Simulation summary

compound & symmetry & system & method & result \\
\hline
Ca4Mg & I4/m, no. 87 & neutral Mg vacancy (V_Mg), 25-atom supercell & r²SCAN & average displacement of first-nearest-neighbor atoms away from the defect site -0.080 angstrom; maximum host-atom displacement 0.166 angstrom \\
Mo2Zn9Al3 & P-3m1, no. 164 & neutral Al-on-Zn antisite (Al_Zn) (next to 2 Al, 2 Mo and 6 Zn), 42-atom supercell & r²SCAN & average displacement of first-nearest-neighbor atoms away from the defect site 0.015 angstrom; maximum host-atom displacement 0.048 angstrom \\
Sr2CdO3 & Imm2, no. 44 & neutral Sr-on-Cd antisite (Sr_Cd), 30-atom supercell & GGA-PBEsol & average displacement of first-nearest-neighbor atoms away from the defect site 0.067 angstrom; maximum host-atom displacement 0.100 angstrom \\
GaAl5P6 & P31m, no. 157 & neutral P vacancy (V_P) (site 1 of 3), 36-atom supercell & r²SCAN & average displacement of first-nearest-neighbor atoms away from the defect site -0.167 angstrom; maximum host-atom displacement 0.249 angstrom \\
K2CaSnO4 & P2/m & neutral K vacancy (site 1 of 2), 32-atom cell & r²SCAN & average displacement of first-nearest-neighbor atoms away from the defect site 0.056 angstrom; maximum host-atom displacement 0.146 angstrom \\
AuAg3 & C2/m, no. 12 & neutral Au vacancy (V_Au), 36-atom supercell & r²SCAN & average displacement of first-nearest-neighbor atoms away from the defect site -0.044 angstrom; maximum host-atom displacement 0.061 angstrom \\
BaTiN2 & P4/nmm, no. 129 & neutral N vacancy (V_N) (4-fold site), 32-atom supercell & r²SCAN & average displacement of first-nearest-neighbor atoms away from the defect site 0.096 angstrom; maximum host-atom displacement 0.143 angstrom \\
YPdAs2 & C2/m & neutral Y-on-Pd antisite, 32-atom cell & r²SCAN & average displacement of first-nearest-neighbor atoms away from the defect site 0.100 angstrom; maximum host-atom displacement 0.238 angstrom \\
La2Ag3CuAl4 & P-4m2, no. 115 & neutral Cu-on-Ag antisite (Cu_Ag) (4-fold site), 40-atom supercell & r²SCAN & average displacement of first-nearest-neighbor atoms away from the defect site -0.123 angstrom; maximum host-atom displacement 0.124 angstrom \\
ordered Cd0.8Zn0.2Te & I-4, no. 82 & neutral Te vacancy (V_Te) (next to 4 Cd), 30-atom supercell & GGA-PBEsol & average displacement of first-nearest-neighbor atoms away from the defect site -0.421 angstrom; maximum host-atom displacement 0.855 angstrom \\
Ta2NbRu4Co5 & Pm, no. 6 & neutral Co vacancy (V_Co) (next to 4 Co, 2 Nb, 4 Ru and 2 Ta), 24-atom supercell & r²SCAN & average displacement of first-nearest-neighbor atoms away from the defect site -0.005 angstrom; maximum host-atom displacement 0.130 angstrom \\
W4C3 & I4/mmm & neutral C vacancy (site 2 of 2), 35-atom cell & r²SCAN & average displacement of first-nearest-neighbor atoms away from the defect site -0.100 angstrom; maximum host-atom displacement 0.152 angstrom \\
LaNiCu2 & R3m, no. 160 & neutral Cu vacancy (V_Cu) (6-fold site), 32-atom supercell & r²SCAN & average displacement of first-nearest-neighbor atoms away from the defect site -0.045 angstrom; maximum host-atom displacement 0.054 angstrom \\
Ga2Al5As4Sb3 & R3m, no. 160 & neutral Sb-on-As antisite (Sb_As) (site 1 of 4), 42-atom supercell & r²SCAN & average displacement of first-nearest-neighbor atoms away from the defect site 0.137 angstrom; maximum host-atom displacement 0.173 angstrom \\
Cu3VSe4 & P-43m, no. 215 & neutral vanadium-on-Cu antisite, 32-atom supercell & GGA-PBEsol & average displacement of first-nearest-neighbor atoms away from the defect site 0.011 angstrom; maximum host-atom displacement 0.039 angstrom \\
ordered LaCuGe0.5Sn0.5 & P-6m2, no. 187 & neutral La vacancy (V_La), 24-atom supercell & r²SCAN & average displacement of first-nearest-neighbor atoms away from the defect site -0.002 angstrom; maximum host-atom displacement 0.215 angstrom \\
ZrRuAl & Cmcm & neutral Ru-on-Al antisite, 36-atom cell & r²SCAN & average displacement of first-nearest-neighbor atoms away from the defect site -0.008 angstrom; maximum host-atom displacement 0.122 angstrom \\
KMgAgS2 & P2/c, no. 13 & neutral S-on-Ag antisite (S_Ag), 40-atom supercell & r²SCAN & average displacement of first-nearest-neighbor atoms away from the defect site 0.062 angstrom; maximum host-atom displacement 0.502 angstrom \\
In6NPAs4 & C2, no. 5 & neutral As vacancy (V_As) (site 2 of 4), 36-atom supercell & r²SCAN & average displacement of first-nearest-neighbor atoms away from the defect site -0.308 angstrom; maximum host-atom displacement 0.526 angstrom \\
HfIr6Ga5 & Immm, no. 71 & neutral Ir-on-Ga antisite (Ir_Ga) (next to 6 Ga and 8 Ir), 24-atom supercell & r²SCAN & average displacement of first-nearest-neighbor atoms away from the defect site 0.005 angstrom; maximum host-atom displacement 0.220 angstrom \\
Ba5Sn2Bi & I4/mcm & neutral Bi vacancy, 32-atom cell & r²SCAN & average displacement of first-nearest-neighbor atoms away from the defect site 0.099 angstrom; maximum host-atom displacement 0.309 angstrom \\
Co3CuAl4 & P4/mmm, no. 123 & neutral Al vacancy (V_Al) (13-fold site), 32-atom supercell & r²SCAN & average displacement of first-nearest-neighbor atoms away from the defect site -0.062 angstrom; maximum host-atom displacement 0.165 angstrom \\
In6NP4As & P3m1, no. 156 & neutral In-on-P antisite (In_P) (site 4 of 4), 36-atom supercell & r²SCAN & average displacement of first-nearest-neighbor atoms away from the defect site 0.174 angstrom; maximum host-atom displacement 0.362 angstrom \\
Hf3RhCo2 & P4/mmm & neutral Co-on-Hf antisite (8-fold site), 24-atom cell & r²SCAN & average displacement of first-nearest-neighbor atoms away from the defect site 0.015 angstrom; maximum host-atom displacement 0.161 angstrom \\
Ba3ScFe2O9 & P-3m1, no. 164 & neutral O vacancy (V_O) (next to 1 Fe), 30-atom supercell & r²SCAN & average displacement of first-nearest-neighbor atoms away from the defect site 0.223 angstrom; maximum host-atom displacement 0.229 angstrom \\
PbSe3 & Pnma & neutral Pb vacancy, 32-atom cell & r²SCAN & average displacement of first-nearest-neighbor atoms away from the defect site -0.107 angstrom; maximum host-atom displacement 0.366 angstrom \\
ordered Hf0.5Ti0.5TaO4 & Cm, no. 8 & neutral O vacancy (V_O) (site 7 of 8), 36-atom supercell & r²SCAN & average displacement of first-nearest-neighbor atoms away from the defect site 0.032 angstrom; maximum host-atom displacement 0.116 angstrom \\
KLa2TaO6 & R3, no. 146 & neutral O vacancy (V_O) (3-fold site), 30-atom supercell & r²SCAN & average displacement of first-nearest-neighbor atoms away from the defect site -0.009 angstrom \\
Ca2Pd2Cu & Immm & neutral Ca vacancy, 30-atom cell & r²SCAN & average displacement of first-nearest-neighbor atoms away from the defect site -0.023 angstrom; maximum host-atom displacement 0.242 angstrom \\
Ti3Te5 & P-1, no. 2 & neutral Ti vacancy (V_Ti) (site 3 of 4), 32-atom supercell & r²SCAN & average displacement of first-nearest-neighbor atoms away from the defect site -0.069 angstrom; maximum host-atom displacement 0.194 angstrom \\
Sn3Ge7Si2 & C2, no. 5 & neutral Ge-on-Si antisite (Ge_Si), 36-atom supercell & r²SCAN & average displacement of first-nearest-neighbor atoms away from the defect site 0.043 angstrom; maximum host-atom displacement 0.051 angstrom \\
Fe2Pt3Al & Cmmm, no. 65 & neutral Al vacancy (V_Al), 36-atom supercell & GGA-PBEsol & average displacement of first-nearest-neighbor atoms away from the defect site -0.045 angstrom; maximum host-atom displacement 0.191 angstrom \\